Relaxed structures from a DFT study of Ni(CH2CHCH2)2 adsorbed on Al/Ni-terminated NiAl(110) precovered with 5.3 C2H5 per nm²

They can include metastable forms and reference structures, such as a clean host or a free molecule. Learned potentials proposed many of the starting structures, and made any amorphous part.

A slab (Al32C16H35Ni33), relaxed in rev-vdW-DF2 with the first 32 atoms held:
116
Lattice="9.9787 0 0 -3.3262 9.408 0 0 0 27.5" pbc="T T F"
Ni 0 0 6
Al 2.495 0 6
Ni 4.989 0 6
Al 7.484 0 6
Al -0.832 2.352 6
Ni 1.663 2.352 6
Al 4.158 2.352 6
Ni 6.652 2.352 6
Ni -1.663 4.704 6
Al 0.832 4.704 6
Ni 3.326 4.704 6
Al 5.821 4.704 6
Al -2.495 7.056 6
Ni 0 7.056 6
Al 2.495 7.056 6
Ni 4.989 7.056 6
Al 0.832 1.176 8.037
Ni 3.326 1.176 8.037
Al 5.821 1.176 8.037
Ni 8.316 1.176 8.037
Ni 0 3.528 8.037
Al 2.495 3.528 8.037
Ni 4.989 3.528 8.037
Al 7.484 3.528 8.037
Al -0.832 5.88 8.037
Ni 1.663 5.88 8.037
Al 4.158 5.88 8.037
Ni 6.653 5.88 8.037
Ni -1.663 8.232 8.037
Al 0.832 8.232 8.037
Ni 3.326 8.232 8.037
Al 5.821 8.232 8.037
Ni 0.008 0.022 9.995
Al 0.857 4.665 10.022
Al 5.855 4.694 9.98
Al -2.48 7.05 10.02
Ni 4.971 7.027 10.046
Al -0.778 9.4 10.022
Ni 1.713 2.349 10.062
Al 4.195 2.319 10.075
Ni 6.668 2.307 10.103
Al 9.152 2.33 10.065
Ni -1.604 4.714 10.085
Ni 3.355 4.704 10.084
Ni -0.011 6.974 10.072
Al 2.504 7.029 10.068
Ni 1.731 9.398 10.122
Al 4.187 9.399 10.111
Ni 0.021 3.489 11.949
Ni 5.081 3.635 11.905
Ni 6.649 5.849 11.882
Ni -1.642 8.243 11.902
Ni 3.327 1.117 12.031
Ni 1.576 5.813 11.957
Al 0.816 8.161 12.043
Ni 3.346 8.172 12.033
Al 5.902 8.224 12.017
Al 0.882 1.131 12.07
Al 2.575 3.504 12.11
Al 7.523 3.518 12.082
Ni 8.412 1.162 12.194
Al 5.867 1.141 12.262
Al 4.225 5.886 12.265
Al -0.928 5.909 12.451
H 3.638 1.44 13.832
C 1.56 4.279 13.765
H 1.372 5.388 13.838
H 0.536 3.862 13.919
H 3.326 8.033 13.913
C 4.766 1.394 13.995
C 3.778 6.997 14
C 8.422 1.164 14.238
H 4.976 2.429 14.318
H 7.78 0.323 14.533
H 7.887 2.079 14.546
C -1.262 5.861 14.483
H 2.954 6.445 14.474
H 7.62 5.943 14.575
H 5.807 7.671 14.558
H 0.346 0.181 14.761
H 0.406 1.952 14.821
H 3.442 4.248 14.915
H -1 4.869 14.894
H -0.836 7.972 14.852
H 1.485 8.784 14.853
C -0.24 1.082 15.011
C 2.403 3.895 15.001
C 4.965 7.087 14.969
H 2.45 2.803 15.133
C 4.975 0.419 15.159
H 5.372 6.089 15.193
H 0.511 6.892 15.255
C -0.589 6.982 15.273
H 5.995 0.492 15.563
H 6.076 3.75 15.783
H 1.971 4.323 15.923
H 4.678 7.56 15.926
H 4.279 0.63 15.99
H 9.558 1.052 16.104
H -0.887 6.997 16.336
C 5.939 3.491 16.843
H 7.684 2.202 16.859
H 4.447 5.041 17.151
C 6.904 2.663 17.465
H -0.654 5.157 17.54
C 5.064 4.278 17.627
H 7.308 6.968 17.659
Ni 7.001 4.571 18.08
H 6.667 2.143 18.4
C -1.038 4.85 18.518
H 4.681 3.896 18.58
C 7.11 6.499 18.629
H -0.435 4.108 19.043
H 6.35 6.994 19.236
C -1.892 5.698 19.266
H 7.976 5.502 20.339

A slab (Al32C16H35Ni33), relaxed in rev-vdW-DF2 with the first 32 atoms held:
116
Lattice="9.9787 0 0 -3.3262 9.408 0 0 0 27.5" pbc="T T F"
Ni 0 0 6
Al 2.495 0 6
Ni 4.989 0 6
Al 7.484 0 6
Al -0.832 2.352 6
Ni 1.663 2.352 6
Al 4.158 2.352 6
Ni 6.652 2.352 6
Ni -1.663 4.704 6
Al 0.832 4.704 6
Ni 3.326 4.704 6
Al 5.821 4.704 6
Al -2.495 7.056 6
Ni 0 7.056 6
Al 2.495 7.056 6
Ni 4.989 7.056 6
Al 0.832 1.176 8.037
Ni 3.326 1.176 8.037
Al 5.821 1.176 8.037
Ni 8.316 1.176 8.037
Ni 0 3.528 8.037
Al 2.495 3.528 8.037
Ni 4.989 3.528 8.037
Al 7.484 3.528 8.037
Al -0.832 5.88 8.037
Ni 1.663 5.88 8.037
Al 4.158 5.88 8.037
Ni 6.653 5.88 8.037
Ni -1.663 8.232 8.037
Al 0.832 8.232 8.037
Ni 3.326 8.232 8.037
Al 5.821 8.232 8.037
Ni 0 0.029 9.997
Al 0.853 4.663 10.018
Al 5.855 4.691 9.98
Ni 4.973 7.024 10.047
Al -2.481 7.055 10.021
Al -0.784 9.403 10.02
Ni 1.706 2.349 10.059
Al 4.191 2.317 10.071
Ni 6.668 2.311 10.107
Al 9.149 2.336 10.084
Ni -1.604 4.71 10.088
Ni 3.353 4.702 10.075
Ni -0.021 6.972 10.074
Al 2.502 7.032 10.057
Ni 1.73 9.405 10.117
Al 4.183 9.401 10.111
Ni 5.075 3.619 11.9
Ni 1.582 5.822 11.933
Ni 6.649 5.851 11.877
Ni -1.647 8.259 11.905
Ni 3.32 1.123 12.029
Ni 0.022 3.52 11.981
Al 0.815 8.166 12.027
Ni 3.344 8.158 12.021
Al 5.895 8.223 12.017
Al 0.865 1.144 12.072
Al 2.575 3.5 12.097
Al 7.518 3.524 12.105
Ni 8.377 1.154 12.209
Al 5.85 1.133 12.28
Al 4.223 5.871 12.262
Al -0.94 5.934 12.477
C 1.506 4.278 13.715
H 3.622 1.455 13.85
H 1.388 5.392 13.807
H 0.452 3.92 13.866
H 3.331 7.993 13.912
C 4.728 1.253 14.024
C 3.77 6.955 14.002
C 8.323 1.104 14.254
H 5.048 2.221 14.45
H 7.722 0.227 14.531
C -1.075 6.121 14.524
H 2.938 6.411 14.472
H 7.746 1.984 14.587
H 5.819 7.57 14.561
H 0.299 0.204 14.729
H -1.687 7.03 14.663
H 1.14 8.578 14.685
H 0.266 1.972 14.848
H 3.358 4.167 14.904
H 7.285 4.702 14.912
H -0.077 6.37 14.931
C -0.331 1.063 15.016
C 2.311 3.833 14.957
C 4.954 7.021 14.975
C 4.792 0.148 15.083
H 2.328 2.737 15.056
H -1.085 4.04 15.237
H 5.323 6.011 15.211
C -1.693 4.958 15.301
H 5.811 0.017 15.477
H 4.132 0.372 15.94
H 1.871 4.248 15.882
H 4.677 7.511 15.925
H 9.478 0.984 16.107
H 5.413 3.78 16.216
H -1.81 5.187 16.376
H 4.335 2.566 17.098
H 7.391 1.118 17.224
C 4.983 3.442 17.166
H -0.933 2.927 17.558
H 6.272 5.872 17.664
C 7.391 1.673 18.163
C 4.828 4.339 18.249
Ni 6.608 3.516 18.333
C 8.376 2.664 18.385
C 5.787 5.35 18.495
H 6.907 1.168 19.006
H 4.141 4.063 19.058
H 5.748 5.905 19.433
C 8.264 3.563 19.472
H -1.052 4.427 19.521
H 7.86 3.228 20.433

A slab (Al32C16H35Ni33), relaxed in rev-vdW-DF2 with the first 32 atoms held:
116
Lattice="9.9787 0 0 -3.3262 9.408 0 0 0 27.5" pbc="T T F"
Ni 0 0 6
Al 2.495 0 6
Ni 4.989 0 6
Al 7.484 0 6
Al -0.832 2.352 6
Ni 1.663 2.352 6
Al 4.158 2.352 6
Ni 6.652 2.352 6
Ni -1.663 4.704 6
Al 0.832 4.704 6
Ni 3.326 4.704 6
Al 5.821 4.704 6
Al -2.495 7.056 6
Ni 0 7.056 6
Al 2.495 7.056 6
Ni 4.989 7.056 6
Al 0.832 1.176 8.037
Ni 3.326 1.176 8.037
Al 5.821 1.176 8.037
Ni 8.316 1.176 8.037
Ni 0 3.528 8.037
Al 2.495 3.528 8.037
Ni 4.989 3.528 8.037
Al 7.484 3.528 8.037
Al -0.832 5.88 8.037
Ni 1.663 5.88 8.037
Al 4.158 5.88 8.037
Ni 6.653 5.88 8.037
Ni -1.663 8.232 8.037
Al 0.832 8.232 8.037
Ni 3.326 8.232 8.037
Al 5.821 8.232 8.037
Al 7.527 0.006 10.021
Ni 5.018 0.051 10.034
Ni 1.652 2.32 10.037
Al 4.163 2.326 10.048
Al 0.837 4.659 10.039
Al 5.84 4.674 10.033
Al -2.481 7.026 10.033
Ni -0.006 7.001 10.041
Al 2.533 7.049 10.02
Al -0.804 9.39 10.037
Ni 6.69 2.349 10.104
Al -0.804 2.356 10.061
Ni 3.381 4.714 10.082
Ni -3.3 9.367 10.109
Ni -1.641 4.683 10.163
Ni 5.021 7.049 10.155
Ni 1.684 5.819 11.885
Ni 6.621 5.875 11.917
Ni -1.644 8.181 11.936
Al 0.912 8.199 11.946
Ni 3.354 8.288 11.909
Ni 8.381 1.199 11.974
Ni 4.996 3.422 11.96
Al 2.546 3.461 12.013
Ni 3.356 1.089 12.084
Al 0.911 1.16 12.107
Ni 0.085 3.48 12.147
Al 5.912 1.111 12.23
Al 7.551 3.498 12.219
Al -0.736 5.866 12.211
Al 4.131 5.873 12.24
Al 5.806 8.279 12.288
H 5.305 3.935 13.711
H 6.224 5.415 13.716
C 6.387 4.294 13.762
H -1.593 7.938 13.767
C 2.584 1.019 13.995
H 2.188 5.896 13.961
C -1.159 6.909 13.95
Ni 4.267 9.357 14.041
C 3.274 6.139 14.104
H 1.508 0.78 14.165
C -0.058 3.772 14.166
H 3.25 7.246 14.206
H -0.851 4.509 14.346
H 3.068 0.109 14.371
H 5.703 1.781 14.384
H -2.021 6.406 14.411
H 5.947 7.185 14.431
H 5.057 0.129 14.468
H 0.864 4.284 14.479
H 2.39 3.108 14.599
H 0.823 7.613 14.619
C 5.881 8.272 14.6
H 6.891 8.698 14.635
C 5.92 0.755 14.744
H 8.841 1.944 14.72
C 2.928 2.195 14.897
H 3.998 2.42 14.86
C -0.073 7.101 15.012
C -0.316 2.586 15.083
H 0.558 1.94 15.186
C 6.813 4.011 15.22
H 7.26 3.023 15.332
H 3.789 4.433 15.395
C 3.728 5.525 15.429
H 0.277 6.136 15.41
H 7.56 4.743 15.562
H 4.723 5.891 15.721
H 5.957 4.077 15.908
H -0.45 7.695 15.863
C 5.17 8.56 15.861
H 2.672 1.997 15.956
H -0.574 2.926 16.105
H 4.251 8.009 16.082
C 6.008 0.817 16.227
H 3.033 5.788 16.248
H 6.676 1.577 16.643
H -0.009 0.43 16.744
H 1.331 8.658 16.742
C 5.672 9.351 16.844
C 5.332 0.035 17.085
H 8.451 0.102 17.773
H 5.444 0.156 18.164

A slab (Al32C16H35Ni33), relaxed in rev-vdW-DF2 with the first 32 atoms held:
116
Lattice="9.9787 0 0 -3.3262 9.408 0 0 0 27.5" pbc="T T F"
Ni 0 0 6
Al 2.495 0 6
Ni 4.989 0 6
Al 7.484 0 6
Al -0.832 2.352 6
Ni 1.663 2.352 6
Al 4.158 2.352 6
Ni 6.652 2.352 6
Ni -1.663 4.704 6
Al 0.832 4.704 6
Ni 3.326 4.704 6
Al 5.821 4.704 6
Al -2.495 7.056 6
Ni 0 7.056 6
Al 2.495 7.056 6
Ni 4.989 7.056 6
Al 0.832 1.176 8.037
Ni 3.326 1.176 8.037
Al 5.821 1.176 8.037
Ni 8.316 1.176 8.037
Ni 0 3.528 8.037
Al 2.495 3.528 8.037
Ni 4.989 3.528 8.037
Al 7.484 3.528 8.037
Al -0.832 5.88 8.037
Ni 1.663 5.88 8.037
Al 4.158 5.88 8.037
Ni 6.653 5.88 8.037
Ni -1.663 8.232 8.037
Al 0.832 8.232 8.037
Ni 3.326 8.232 8.037
Al 5.821 8.232 8.037
Al 2.55 0 10.038
Al 0.843 4.675 10.016
Ni 8.309 4.671 10.046
Al -2.474 7.031 9.972
Al 2.524 7.007 10.043
Ni 0.016 7.054 10.034
Ni -3.291 9.388 9.989
Al 4.204 9.398 10.042
Al -0.792 2.316 10.063
Al 4.214 2.332 10.11
Ni 1.746 2.381 10.089
Ni 6.756 2.356 10.097
Al 5.834 4.667 10.069
Ni 4.997 7.029 10.074
Ni 1.693 9.341 10.066
Ni 3.348 4.642 10.2
Ni 0.045 3.5 11.94
Ni 1.621 5.793 11.902
Ni 6.734 5.957 11.899
Ni -1.677 8.148 11.861
Ni 3.359 8.218 11.929
Ni 3.383 1.114 12.038
Al 5.884 1.138 12.008
Al 0.881 1.15 11.998
Ni 8.396 1.088 12.104
Ni 5.079 3.515 12.072
Al -0.797 5.832 12.111
Al 5.914 8.248 12.1
Al 4.208 5.881 12.189
Al 0.858 8.161 12.189
Al 7.579 3.484 12.263
Al 2.552 3.449 12.503
H 3.401 7.899 13.847
H 3.265 0.745 13.874
H 5.27 3.889 13.89
C 3.544 6.782 13.934
C 8.78 0.21 13.978
C 6.406 3.872 13.958
C 0.249 9.063 13.964
H 2.515 6.438 14.137
H 5.581 8.52 14.142
H 6.642 4.915 14.228
H -0.702 8.57 14.236
H 7.775 0.378 14.389
H 0.883 0.648 14.522
C 2.166 3.639 14.522
H 1.074 3.508 14.61
H 2.33 4.704 14.741
H 5.529 0.038 14.89
C -0.145 0.868 14.868
H 6.413 1.916 14.943
H -0.251 1.96 14.881
H -0.056 6.227 14.864
H 5.485 6.71 15
C 6.746 2.947 15.134
C 1.232 8.989 15.14
C 4.416 6.519 15.175
H 7.829 2.909 15.325
H 3.98 2.774 15.415
H 1.428 7.947 15.428
H 2.552 1.738 15.542
H 4.338 5.463 15.48
C 2.888 2.785 15.563
H -0.777 4.702 15.603
C -0.717 5.796 15.619
H 9.768 0.5 15.91
H -1.818 7.639 15.9
H 4.167 0.105 16.029
H 4.1 7.137 16.034
H 6.254 3.284 16.063
C -1.76 6.577 16.171
H 2.702 3.155 16.588
H 2.183 5.425 17.286
C 7.514 6.135 17.316
H 7.29 5.072 17.458
Ni -0.469 6.126 17.581
H 1.759 7.171 17.72
C 1.527 6.106 17.832
H 6.842 6.825 17.829
C 0.83 5.641 18.971
H 0.877 4.573 19.213
C -0.197 6.422 19.551
H -0.114 7.514 19.583
H -0.842 5.982 20.312

A slab (Al32C16H35Ni33), relaxed in rev-vdW-DF2 with the first 32 atoms held:
116
Lattice="9.9787 0 0 -3.3262 9.408 0 0 0 27.5" pbc="T T F"
Ni 0 0 6
Al 2.495 0 6
Ni 4.989 0 6
Al 7.484 0 6
Al -0.832 2.352 6
Ni 1.663 2.352 6
Al 4.158 2.352 6
Ni 6.652 2.352 6
Ni -1.663 4.704 6
Al 0.832 4.704 6
Ni 3.326 4.704 6
Al 5.821 4.704 6
Al -2.495 7.056 6
Ni 0 7.056 6
Al 2.495 7.056 6
Ni 4.989 7.056 6
Al 0.832 1.176 8.037
Ni 3.326 1.176 8.037
Al 5.821 1.176 8.037
Ni 8.316 1.176 8.037
Ni 0 3.528 8.037
Al 2.495 3.528 8.037
Ni 4.989 3.528 8.037
Al 7.484 3.528 8.037
Al -0.832 5.88 8.037
Ni 1.663 5.88 8.037
Al 4.158 5.88 8.037
Ni 6.653 5.88 8.037
Ni -1.663 8.232 8.037
Al 0.832 8.232 8.037
Ni 3.326 8.232 8.037
Al 5.821 8.232 8.037
Ni 4.997 0.039 10.015
Al -0.81 2.341 10.049
Ni 1.665 2.307 10.029
Al 0.844 4.661 10.044
Al 5.846 4.686 10.039
Al -2.474 7.027 10.04
Al 2.536 7.059 10.039
Al -0.81 9.384 10.041
Al 4.181 9.402 9.991
Al 4.157 2.338 10.059
Ni 6.688 2.36 10.075
Ni 3.397 4.735 10.094
Ni -0.01 7.006 10.053
Ni 6.655 9.353 10.098
Ni -1.626 4.686 10.177
Ni 5.015 7.055 10.158
Ni 8.29 1.13 11.934
Ni 1.697 5.831 11.887
Ni 6.625 5.905 11.916
Ni 3.383 8.346 11.941
Al 2.523 3.486 12.018
Ni 4.991 3.47 11.974
Ni -1.643 8.183 11.956
Al 0.921 8.2 11.968
Al 0.873 1.143 12.07
Ni 3.32 1.098 12.107
Al 5.848 1.151 12.119
Ni 0.04 3.419 12.095
Al 7.528 3.498 12.191
Al -0.706 5.832 12.27
Al 4.132 5.904 12.33
Al 5.818 8.271 12.348
H 5.277 3.892 13.727
C 6.385 4.16 13.797
H 6.322 5.28 13.843
H -1.619 7.835 13.77
C -0.082 2.805 14.033
C -1.12 6.848 14.016
C 2.799 0.975 14.077
H 8.889 2.392 14.188
H 2.342 5.959 14.151
H 1.797 0.572 14.312
H 0.563 1.943 14.278
C 3.434 6.153 14.26
Ni 4.373 9.355 14.267
H 3.465 0.177 14.419
H 5.468 1.33 14.388
H 3.479 7.259 14.354
H -1.951 6.311 14.499
H 2.112 8.952 14.484
H 2.474 3.087 14.553
H 6.157 7.113 14.644
H 0.852 7.608 14.603
H -2.947 8.711 14.721
C 6.072 8.192 14.787
C 5.89 0.454 14.909
C 3.034 2.216 14.918
H 4.093 2.502 14.908
H 1.141 4.4 14.928
H -0.593 4.659 15.004
C 0.179 3.891 15.067
C -0.059 7.191 15.062
H 7.165 2.642 15.194
C 6.808 3.678 15.201
H 3.862 4.426 15.546
H 7.614 4.306 15.601
C 3.918 5.52 15.562
H 0.27 6.31 15.625
H 9.343 1.226 15.818
H 4.962 5.781 15.79
H -0.428 7.929 15.793
H 5.971 3.744 15.914
C 5.242 8.625 15.874
H 2.739 2.061 15.975
C 8.518 0.584 16.131
H 0.163 3.481 16.098
C 5.62 0.557 16.351
H 3.306 5.855 16.419
H 4.578 7.938 16.405
H 5.625 1.567 16.779
H 2.003 7.906 16.824
H 7.856 0.977 16.899
C 2.031 8.939 17.18
H 1.828 9.102 18.239

A slab (Al32C10H25Ni32), relaxed in rev-vdW-DF2 with the first 32 atoms held:
99
Lattice="9.9787 0 0 -3.3262 9.408 0 0 0 27.5" pbc="T T F"
Ni 0 0 6
Al 2.495 0 6
Ni 4.989 0 6
Al 7.484 0 6
Al -0.832 2.352 6
Ni 1.663 2.352 6
Al 4.158 2.352 6
Ni 6.652 2.352 6
Ni -1.663 4.704 6
Al 0.832 4.704 6
Ni 3.326 4.704 6
Al 5.821 4.704 6
Al -2.495 7.056 6
Ni 0 7.056 6
Al 2.495 7.056 6
Ni 4.989 7.056 6
Al 0.832 1.176 8.037
Ni 3.326 1.176 8.037
Al 5.821 1.176 8.037
Ni 8.316 1.176 8.037
Ni 0 3.528 8.037
Al 2.495 3.528 8.037
Ni 4.989 3.528 8.037
Al 7.484 3.528 8.037
Al -0.832 5.88 8.037
Ni 1.663 5.88 8.037
Al 4.158 5.88 8.037
Ni 6.653 5.88 8.037
Ni -1.663 8.232 8.037
Al 0.832 8.232 8.037
Ni 3.326 8.232 8.037
Al 5.821 8.232 8.037
Ni -0.001 0.03 9.997
Al 0.853 4.663 10.019
Al 5.855 4.694 9.979
Ni 4.973 7.026 10.048
Al -2.481 7.057 10.02
Al -0.786 9.402 10.021
Ni 1.705 2.349 10.062
Al 4.189 2.318 10.071
Ni 6.666 2.313 10.105
Al 9.15 2.337 10.083
Ni -1.604 4.712 10.085
Ni 3.353 4.703 10.078
Ni -0.02 6.973 10.074
Al 2.502 7.032 10.057
Ni 1.728 9.405 10.117
Al 4.182 9.402 10.11
Ni 5.078 3.622 11.897
Ni 1.584 5.824 11.934
Ni 6.653 5.854 11.876
Ni -1.646 8.255 11.907
Ni 3.317 1.122 12.026
Ni 0.022 3.518 11.979
Al 0.815 8.166 12.029
Ni 3.344 8.161 12.02
Al 5.897 8.226 12.019
Al 0.865 1.141 12.076
Al 2.575 3.501 12.102
Al 7.52 3.527 12.101
Ni 8.378 1.155 12.205
Al 5.849 1.135 12.277
Al 4.227 5.874 12.261
Al -0.935 5.929 12.485
C 1.531 4.272 13.738
H 3.628 1.47 13.843
H 1.412 5.385 13.823
H 0.478 3.915 13.889
H 3.33 7.995 13.907
C 4.734 1.276 14.023
C 3.773 6.958 14.001
C 8.275 1.135 14.245
H 5.049 2.249 14.442
H 7.687 0.25 14.519
C -1.076 6.126 14.531
H 2.942 6.414 14.471
H 7.675 2.007 14.557
H 5.826 7.565 14.555
H -1.674 7.047 14.655
H 1.14 8.609 14.707
H 0.234 0.257 14.813
H 0.203 2.029 14.853
H 3.389 4.148 14.921
H 7.273 4.714 14.911
H -0.077 6.364 14.939
C 9.578 1.129 15.043
C 2.337 3.828 14.981
C 4.955 7.034 14.977
C 4.797 0.182 15.094
H 2.338 2.733 15.087
H 5.314 6.026 15.237
H -1.103 4.066 15.298
C -1.716 4.981 15.32
H 5.816 0.052 15.488
H 4.139 0.421 15.949
H 1.901 4.253 15.902
H 4.679 7.55 15.913
H 9.372 1.105 16.131
H 8.115 5.244 16.383
